Simulation summary

crystal & space group & functional & result \\
\hline
trigonal CuPSe$_{3}$ & P$\bar{3}$1m & DFT (PBEsol) & Allen–Dynes logarithmic average frequency 6.2 meV; intrinsic London penetration depth 124 nm; coherence length ξ of the defect-free superconductor 23 nm; superconducting gap anisotropy on the Fermi surface 58 %; twice the first moment of the Eliashberg function α²F(ω) 156 meV² \\
Ti2Nb2Hg & I4/mmm & DFT (PBEsol) & Allen–Dynes logarithmic average frequency 15.8 meV; intrinsic London penetration depth 54 nm; coherence length ξ of the defect-free superconductor 236 nm; superconducting gap anisotropy on the Fermi surface 57 %; twice the first moment of the Eliashberg function α²F(ω) 204 meV²; pair-breaking current density in the absence of defects 15 MA/cm² \\
tetragonal LiTiSiAs & P4/nmm & DFT (PBEsol) & Allen–Dynes logarithmic average frequency 27.8 meV; twice the first moment of the Eliashberg function α²F(ω) 245 meV² \\
hexagonal Ti$_{3}$Re$_{3}$BeSi$_{2}$ & P$\bar{6}$2m & DFT (PBEsol) & Allen–Dynes logarithmic average frequency 22.0 meV; intrinsic London penetration depth 77 nm; coherence length ξ of the defect-free superconductor 236 nm; superconducting gap anisotropy on the Fermi surface 82 %; twice the first moment of the Eliashberg function α²F(ω) 344 meV² \\
trigonal Ra$_{3}$Mg$_{2}$Hg & P$\bar{3}$m1 & DFT (PBEsol) & Allen–Dynes logarithmic average frequency 6.6 meV; twice the first moment of the Eliashberg function α²F(ω) 33 meV² \\
tetragonal BaInSn$_{3}$ & I4mm & DFT (PBEsol) & Allen–Dynes logarithmic average frequency 5.2 meV; intrinsic London penetration depth 49 nm; coherence length ξ of the defect-free superconductor 469 nm; superconducting gap anisotropy on the Fermi surface 47 %; twice the first moment of the Eliashberg function α²F(ω) 47 meV² \\
CsCl-type ruthenium monosilicide & Pm$\bar{3}$m & DFT (PBEsol) & Allen–Dynes logarithmic average frequency 19.6 meV; twice the first moment of the Eliashberg function α²F(ω) 96 meV² \\
tetragonal ThHg & P4/mmm & DFT (PBEsol) & Allen–Dynes logarithmic average frequency 8.3 meV; intrinsic London penetration depth 41 nm; coherence length ξ of the defect-free superconductor 1604 nm; twice the first moment of the Eliashberg function α²F(ω) 40 meV² \\
cubic ZrTc$_{2}$ & Fd$\bar{3}$m & DFT (PBEsol) & Allen–Dynes logarithmic average frequency 13.5 meV; intrinsic London penetration depth 61 nm; coherence length ξ of the defect-free superconductor 8 nm; superconducting gap anisotropy on the Fermi surface 30 %; twice the first moment of the Eliashberg function α²F(ω) 412 meV²; thermodynamic critical field H$_{c}$ at 0 K 437 mT \\
tetragonal LiRuAs & P4/nmm & DFT (PBEsol) & Allen–Dynes logarithmic average frequency 17.8 meV; twice the first moment of the Eliashberg function α²F(ω) 100 meV² \\
trigonal PdAuPb$_{2}$ & P$\bar{3}$m1 & DFT (PBEsol) & Allen–Dynes logarithmic average frequency 6.3 meV; intrinsic London penetration depth 38 nm; coherence length ξ of the defect-free superconductor 852 nm; twice the first moment of the Eliashberg function α²F(ω) 40 meV² \\
In3Bi2 & P-3m1 & DFT (PBEsol) & Allen–Dynes logarithmic average frequency 3.8 meV; intrinsic London penetration depth 54 nm; coherence length ξ of the defect-free superconductor 350 nm; superconducting gap anisotropy on the Fermi surface 31 %; twice the first moment of the Eliashberg function α²F(ω) 33 meV² \\